Calculated properties

formula & space group & case & method & remark & result \\
\hline
Sr3Mn2O6 & R-3c & at 600 K & r2SCAN+U & - & κ$_{L}$ 3.0 W/(m K); lattice thermal conductivity without isotope scattering 3.0 W/(m K); lattice contribution to the thermal conductivity with 100 nm grains 2.5 W/(m K); lattice thermal diffusivity 1.0 mm²/s; volumetric heat capacity at constant volume 2.96 MJ/(m³ K); mode-heat-capacity-weighted average anharmonic linewidth as a percentage of frequency 4.2 \\
CrZrO$_{4}$ & No. 13 & T/K = 600 & r2SCAN+U & - & κ$_{ph}$ ∥ a 5.4 W/(m K); b-axis lattice thermal conductivity 3.7 W/(m K); κ$_{L}$ along c 5.4 W/(m K) \\
Ba$_{3}$Ca$_{3}$As$_{4}$P$_{2}$ & No. 189 & T/K = 300 & r2SCAN+rVV10 & - & κ$_{ph}$ ∥ a 1.6 W/(m K); b-axis lattice thermal conductivity 1.6 W/(m K); κ$_{L}$ along c 1.4 W/(m K) \\
KGdGeS$_{4}$ & No. 4 & T/K = 300 & r2SCAN+rVV10 & - & κ$_{ph}$ ∥ a 1.5 W/(m K); b-axis lattice thermal conductivity 1.2 W/(m K); κ$_{L}$ along c 0.65 W/(m K) \\
TlSbO2 & C2/c & at 300 K & r2SCAN+rVV10 & - & κ$_{ph}$ ∥ a 2.5 W/(m K); b-axis lattice thermal conductivity 0.94 W/(m K); κ$_{L}$ along c 3.5 W/(m K) \\
YAlO$_{2}$S & No. 99 & T/K = 300 & DFT-r2SCAN & - & κ$_{ph}$ ∥ a 27 W/(m K); b-axis lattice thermal conductivity 27 W/(m K); κ$_{L}$ along c 19 W/(m K) \\
CuMnHfSe$_{4}$ & No. 74 & T/K = 300 & DFT-r2SCAN & metallic, and in good metals electrons carry most of the heat; the lattice part leaves out scattering by electrons, so may be too high & κ$_{L}$ 2.7 W/(m K); lattice thermal conductivity without isotope scattering 2.7 W/(m K); lattice contribution to the thermal conductivity with 100 nm grains 1.6 W/(m K); lattice thermal diffusivity 1.5 mm²/s; volumetric heat capacity at constant volume 1.79 MJ/(m³ K); mode-heat-capacity-weighted average anharmonic linewidth as a percentage of frequency 3.1 \\
Ca3Ga2N4 & C2/c & at 300 K & DFT-r2SCAN & - & κ$_{ph}$ ∥ a 4.5 W/(m K); b-axis lattice thermal conductivity 4.4 W/(m K); κ$_{L}$ along c 5.3 W/(m K) \\
aluminum sulfide & No. 141 & T/K = 300 & DFT-r2SCAN & - & κ$_{ph}$ ∥ a 6.2 W/(m K); b-axis lattice thermal conductivity 6.2 W/(m K); κ$_{L}$ along c 5.8 W/(m K) \\
nickel metasilicate & No. 15 & T/K = 300 & r2SCAN+U & - & κ$_{ph}$ ∥ a 4.8 W/(m K); b-axis lattice thermal conductivity 3.7 W/(m K); κ$_{L}$ along c 8.5 W/(m K) \\
LaAlIrO6 & P-31c & at 600 K & DFT-r2SCAN & - & κ$_{L}$ 2.5 W/(m K); lattice thermal conductivity without isotope scattering 2.5 W/(m K); lattice contribution to the thermal conductivity with 100 nm grains 2.2 W/(m K); lattice thermal diffusivity 0.85 mm²/s; volumetric heat capacity at constant volume 2.96 MJ/(m³ K); mode-heat-capacity-weighted average anharmonic linewidth as a percentage of frequency 3.5 \\
PdO2 & R-3m & at 600 K & r2SCAN+rVV10 & - & κ$_{L}$ 90 W/(m K); lattice thermal conductivity without isotope scattering 98 W/(m K); lattice contribution to the thermal conductivity with 100 nm grains 47 W/(m K); lattice thermal diffusivity 27 mm²/s; volumetric heat capacity at constant volume 3.30 MJ/(m³ K); mode-heat-capacity-weighted average anharmonic linewidth as a percentage of frequency 0.53 \\